First-principles data

Crystal  Space group  System  Theory  Remark  Result
Pd1 Pt3  P6₃/mmc  (0001) face, t_film = 9.3 Å  LDA  doubtful  DOS near E_F (about ±0.2 eV) 1.892 states/eV per atom
CoPdNi  C2/m  (001) surface, 10.1 Å film  EAM (force field)  -  E_surf 1.94 J/m2